SnGe₇S₂Se₆ (No. 6), -0.8% biaxial strain in the (001) plane by PBEsol => effective mass of electrons 0.23 m0
ZrSnSi2O8 (Immm), -4.5% biaxial strain in the (001) plane by r2SCAN => effective mass of electrons 1.26 m0
VInSr₂O₆ (No. 225), +2.25% shear strain between [110] and [001] by PBEsol (remark: doubtful) => effective mass of electrons 2.08 m0
CuPb₂O₂Br (No. 166) by revTPSS => effective mass of electrons 0.60 m0
Zn4S3Se (Pm), +0.75% uniaxial strain along [001] by r2SCAN => effective mass of electrons 0.18 m0
Zn₆SeTe₅ (No. 156) by LDA => effective mass of electrons 0.11 m0
GeSnSe₄, free-standing 2D crystal, +3.2% biaxial strain in its plane by LDA (remark: doubtful) => effective mass of electrons 0.35 m0
Ca2CrO2Cl2 (I4/mmm) by PBEsol (remark: not the ground state) => effective mass of electrons 0.64 m0
InScO₃ (No. 161), +1.5% biaxial strain in the (10-10) plane, other dimensions held by PBEsol => effective mass of electrons 0.38 m0
h-BN, -1.6% uniaxial strain along [11-20] by GFN1-xTB (tight binding) => effective mass of electrons 0.71 m0
SrGeO₃ (No. 155), at 20 GPa by LDA => effective mass of electrons 0.38 m0
B₁₂PbSn (No. 123) by PBE (remark: doubtful) => effective mass of electrons 0.27 m0